DFT results

compound & space group & system & method & remark & defect formation energy [eV] \\
\hline
CrVO4-type PVO4 & Cmcm, No. 63 & neutral P vacancy, 36-atom cell, from the pure elements & DFT-HSE06 & not the ground state; doubtful: it includes the strain energy of another functional's geometry & 8.50 \\